DFT (PBE) predicts that AgTeTl (0 1 0) in Pnma, orthorhombic (thickness t = 9.9 Å) has an ionization energy of 4.73 eV. AM05 predicts that AlGaIn₃P₅ (0 1 0) in Cm, monoclinic (thickness t = 6.0 Å) has an ionization energy of 5.22 eV. DFT (PBEsol) predicts that alpha-quartz O₂Si (0001) (thickness t = 7.3 Å) has an ionization energy of 8.50 eV. In the lab, O2Si (amorphous) shows an ionisation energy of 9.4 eV. PBE+D3(BJ) gives a two-dimensional crystal of Bi₂Sb₄Te₉ in C2/m, monoclinic (2L) an ionization energy of 4.75 eV. DFT (LDA) gives the (110) surface of zinc-blende AlAs in F-43m (4.0 Å film) an ionization energy of 5.84 eV. In experiments on AlAs (F-43m), the ionisation energy is 6 eV. DFT (PBE) predicts that a (010)-oriented film of BC₅Li (~12 Å slab cut parallel to the {10-10} planes of the hexagonal parent structure) has an ionization energy of 5.22 eV. SCAN predicts that Al₂AsBP₂ (1 0 0) in Imm2, orthorhombic (thickness t = 3.7 Å) has an ionization energy of 5.98 eV. PBE+D4 predicts that AgKS₄Sb₂ (1 0 0) in C2, monoclinic (thickness t = 6.8 Å) has an ionization energy of 4.85 eV.